Computed values

Formula	Space group	Method	Result
Cu2Pd4Zr3	C2/m, No. 12	r²SCAN	colour CIELAB (L*) 75; colour CIELAB (a*) 0.00; colour CIELAB (b*) 0.00; colour CIELAB (C*) 0.00
GaMnCa2O5	Ima2, No. 46	r²SCAN+U	electrons per atom (filled shells, O 2p) 5.2; band centre from the Fermi level (filled shells, O 2p) -3.57 eV